Calculated properties

We ran RPBE on diffusion of the pair of substitutional P and a vacancy on Al sites along the (112)[1-10] symmetric tilt grain boundary in θ-CuAl2 (remark: not checked against measurements) and found that its segregation energy from the same defect in bulk CuAl2 (negative if bound) is -0.88 eV.
We ran r2SCAN+rVV10 on diffusion of the interstitial O along the coincidence interface of Al-terminated θ-CuAl2(001) with two sheets of graphene (cell matching 3:20, misorientation 15°, strain on graphene 3.5%/-0.4%) (remark: the same calculation in r2SCAN missed its lab check; an idealized interface) and found that its segregation energy from the same defect in bulk CuAl2 (negative if bound) is -0.52 eV.
We ran RPBE on diffusion of the interstitial C along the coincidence interface of Al-terminated θ-CuAl2(001) with N-terminated WC-type TaN(0001) (surface cell ratio 3:15, misorientation 15°, ε1 = 0.1% and ε2 = -3.7% in TaN) (remark: the same calculation in r2SCAN missed its lab check; an idealized interface; metastable, as the host can rebuild around the defect) and found that its segregation energy from the same defect in bulk CuAl2 (negative if bound) is -0.47 eV.